Simulation summary

When Ga substituting for Cd in tetragonal ordered Mg0.5Cd0.5SiP2 in I-4 (1 in 4) is calculated with r2SCAN, the energy of substitution is 0.73 eV.

We ran HSE06 on a neutral interstitial Cu atom in rhombohedral YSc2AlO6 in R3 (40-atom cell) and found that its maximum host-atom displacement Δr_max is 0.304 Å.

We ran HSE06 on tetragonal BaAuIn2Si in I4mm and found that its density of electronic states g(E) within roughly 0.2 eV on either side of the Fermi level is 0.268 states/eV per atom.

We ran PBEsol on In2GaAlS6 in C2/c and found that its calculated band-gap energy is 1.26 eV.

We ran r2SCAN on Lu substituting for Sc (site 2 of 3) in trigonal Sc3HfC2Sb2 in P3m1 (1 in 12) and found that its energy of substitution is 0.17 eV.

When neutral antisite Si on the Au sublattice in cubic V6AuSi in Pm-3 (32-atom cell) is calculated with PBEsol+DMFT, the maximum dynamically screened moment of a d shell in the paramagnetic state is 0.414 μ_B and the largest unscreened (instantaneous) d-shell local moment is 1.933 μ_B.

We ran BLYP on the tetragonal FePd3 (1 0 0) surface in I4/mmm (7.7 Å film) and found that its density of electronic states g(E) within roughly 0.2 eV on either side of the Fermi level is 0.808 states/eV per atom, its degree of spin polarisation around E_F is -59.37 % and its maximum spin magnetic moment on a single atom is 3.395 μ_B.

We ran r2SCAN on Pd substituting for Al (site 2 of 2) in D022 tantalum trialuminide in I4/mmm (1 in 27) and found that its density of electronic states g(E) within roughly 0.4 eV on either side of the Fermi level is 0.258 states/eV per atom.